BiInCu3Ag (P-6m2, hexagonal) was studied in GGA-PBE, where its formation energy per atom equals 0.26 eV atom⁻¹.
Within PBE+D3(BJ), Cs3HI2 (P4/mmm, tetragonal) is found to have a formation energy per atom of -1.16 eV atom⁻¹.
Within optB86b-vdW, VHfO4 (I4_1md, tetragonal) (remark: doubtful: it includes the strain energy of another functional's geometry) is found to have a formation energy per atom of -3.11 eV atom⁻¹.
Within GGA-PBEsol, La2Ni2GaAs (Imm2) is found to have a formation energy per atom of -0.80 eV atom⁻¹.
Within PET-MAD-S 1.6 (machine-learned potential), Sn3GeSi2 (Imm2, orthorhombic) is found to have a formation energy per atom of 0.13 eV atom⁻¹.
Within GGA-PBE, Ta2ZrHfO8 (Pmmm, orthorhombic) is found to have a formation energy per atom of -2.93 eV atom⁻¹.
TiNbSr2O6 (P4/mmm, tetragonal) was studied in r²SCAN, where its formation energy per atom equals -3.29 eV atom⁻¹.
MoNbTaSi6 (P222_1, orthorhombic) (P2221-type order, 0% pairs of dissimilar atoms) was studied in LAK (remark: doubtful: it includes the strain energy of another functional's geometry), where its formation energy per atom equals -0.38 eV atom⁻¹.
Within revPBE, LiCaHSnO4 (P2_1, monoclinic) (remark: doubtful: it includes the strain energy of another functional's geometry) is found to have a formation energy per atom of -1.79 eV atom⁻¹.
ordered Sc0.5Al0.5N (P3m1, trigonal) was studied in GGA-PBEsol, where its formation energy per atom equals -1.51 eV atom⁻¹.
Within GGA-PBE, SnAl2SrO6 (P4/mmm, tetragonal) is found to have a formation energy per atom of -2.22 eV atom⁻¹.
W2ZrHfO8 (C222, orthorhombic) was studied in GGA-PBEsol, where its formation energy per atom equals -2.57 eV atom⁻¹.